Calculated properties

compound & symmetry & functional & mean atomic volume [Å^3/atom] \\
\hline
In$_{2}$Ga$_{2}$PSb$_{3}$ & R-3m & DFT-PBEsol & 23.5 \\